With r²SCAN+U, we obtain for NiMnAl2O6 (#2) a density of 4.88 g/cm³.